formula, symmetry, method, result
tetragonal SrGaAl3, #107, r²SCAN, density of electronic states at ε_F 0.27 per eV per atom
monoclinic Ba8MgAu2, #12, r²SCAN, EFG V_zz (Mg) -0.90 ×10²¹ V/m²; EFG asymmetry (Mg) 0.50; abs(C_Q) for Mg 4.35 MHz; highest pure quadrupole resonance frequency of magnesium 1.25 MHz
Na2CaCeSe4, P2/m, r²SCAN+rVV10, elastic constant C11 78.4 GPa; elastic constant C12 23.1 GPa; elastic constant C13 24.1 GPa; elastic constant C22 82.0 GPa; elastic constant C23 23.5 GPa; elastic constant C33 53.4 GPa
orthorhombic BaCaPd2Al4, #38, r²SCAN, average Bader charge of Ba 1.14 e; average Bader charge of Ca 1.40 e; average Bader charge of Pd -2.97 e; average Bader charge of Al 0.85 e